Calculated properties

Al$_{3}$Ni$_{2}$ (P$\bar{3}$m1, #164), free-standing [2$\bar{1}$$\bar{1}$0] NW (diameter 0.85 nm), 17-atom Al$_{10}$Ni$_{7}$ repeat unit / r2SCAN / mean change in bond length on relaxing from the ideal cut -1.1 % / largest distance between nuclei across the wire 7.7 Å
purple plague (Fm$\bar{3}$m, #225), free-standing [110] NW (diameter 1.07 nm), 21-atom Al$_{14}$Au$_{7}$ repeat unit / r2SCAN (remark: partly reconstructed from the ideal cut) / mean change in bond length on relaxing from the ideal cut -1.9 % / largest distance between nuclei across the wire 8.9 Å